First-principles data

| Compound | Symmetry | Theory | Crystal density [g cm⁻³] | E_coh [eV atom⁻¹] | N(E_F) [per eV per atom] |
|---|---|---|---|---|---|
| SrMo2N3 | C2/m | r2SCAN+rVV10 | 7.12 | 5.50 | 0.343 |